DFT results

Task: estimate the r2SCAN result for ScAgSe2 (P3m1) (remark: without LO-TO splitting).
Answer: maximum zone-center phonon frequency (no LO-TO splitting) 267 cm^-1